Simulation summary

r2SCAN + SOC + Boltzmann transport with a constant mean free path predicts that InTaSe2 [P-6m2] (r2SCAN structure) (remark: the same calculation in r2SCAN missed its lab check; the lattice has imaginary phonons at 295 K in one or more functionals) has a single-band carrier concentration at 295 K from the absolute value of the mean R_H of 1.25 ×10²² cm⁻³ and a Hall mobility μ_H at 295 K per nanometer of mean free path of 2.21 cm2/V·s. HSE06 + Boltzmann transport with a constant mean free path gives orthorhombic HfRhSi [Pnma] (at the r2SCAN equilibrium geometry, lattice constants ordered b < a < c) (remark: the same calculation in r2SCAN missed its lab check) a single-band carrier concentration at 295 K from the absolute value of the mean R_H of 9.02 ×10²² cm⁻³ and a Hall mobility μ_H at 295 K per nanometer of mean free path of 0.410 cm2/V·s. LAK + Boltzmann transport with a constant mean free path gives tetragonal Zr2Cd [I4/mmm] (DFT-r2SCAN optimised crystal structure) (remark: the same calculation in r2SCAN missed its lab check) a single-band carrier concentration at 295 K from the absolute value of the mean R_H of 1.93 ×10²² cm⁻³ and a Hall mobility μ_H at 295 K per nanometer of mean free path of 2.36 cm2/V·s. HSE06 + Boltzmann transport with a constant mean free path gives tetragonal Ti2Ag [I4/mmm] (DFT-r2SCAN optimised crystal structure) (remark: the same calculation in r2SCAN missed its lab check) a single-band carrier concentration at 295 K from the absolute value of the mean R_H of 4.30 ×10²² cm⁻³ and a Hall mobility μ_H at 295 K per nanometer of mean free path of 0.931 cm2/V·s. LAK + Boltzmann transport with a constant mean free path predicts that hexagonal Zr6CuBi2 [P-62m] (DFT-r2SCAN optimised crystal structure) (remark: the same calculation in r2SCAN missed its lab check; so anisotropic that a polycrystal's value can lie far from the mean) has a single-band carrier concentration at 295 K from the absolute value of the mean R_H of 0.513 ×10²² cm⁻³ and a Hall mobility μ_H at 295 K per nanometer of mean free path of 6.14 cm2/V·s. LAK + Boltzmann transport with a constant mean free path predicts that tetragonal Mg2Ga5 [I4/mmm] (DFT-r2SCAN optimised crystal structure) (remark: the same calculation in r2SCAN missed its lab check) has a single-band carrier concentration at 295 K from the absolute value of the mean R_H of 2.09 ×10²² cm⁻³ and a Hall mobility μ_H at 295 K per nanometer of mean free path of 1.51 cm2/V·s. HSE06 + Boltzmann transport with a constant mean free path gives Hf2Pd2In [P4/mbm] (r2SCAN structure) (remark: the same calculation in r2SCAN missed its lab check; so anisotropic that a polycrystal's value can lie far from the mean) a single-band carrier concentration at 295 K from the absolute value of the mean R_H of 2.16 ×10²² cm⁻³ and a Hall mobility μ_H at 295 K per nanometer of mean free path of 1.74 cm2/V·s. HSE06 + Boltzmann transport with a constant mean free path gives cubic Ta3Al2C [P4132] (DFT-r2SCAN optimised crystal structure) (remark: the same calculation in r2SCAN missed its lab check) a single-band carrier concentration at 295 K from the absolute value of the mean R_H of 0.376 ×10²² cm⁻³ and a Hall mobility μ_H at 295 K per nanometer of mean free path of 4.70 cm2/V·s.